| Crystal | System | Functional | Remark | Quadrupole coupling C_Q of ¹¹⁵In [MHz] |
|---|---|---|---|---|
| amorphous InGaZnO4 | In atom (bonded to 6 O; 3.76 Å from the defect) at interstitial H (charge +1; as a hydroxyl; nearest metals Ga at 2.4 Å, Zn at 2.4 Å, Zn at 2.5 Å, Zn at 2.8 Å and Ga at 2.9 Å) | LAK on r2SCAN geometries | such values missed their lab check, which had only other elements; a learned potential made the glass | 135 |